crystal	space group	system	functional	remark	K (= Z*_w·ρ, j ∥ jump direction, negative along the electron flow) [micro-ohm cm]
ruthenium	P6_3/mmc	hop of a single Ni impurity into an adjacent Ru vacancy, migration path of 2.7 Å, initial-to-final site vector (1, 1, 0) in crystal coordinates	r2SCAN + a wind-force scattering model	this method missed its lab check; its sign is often wrong in transition metals	-24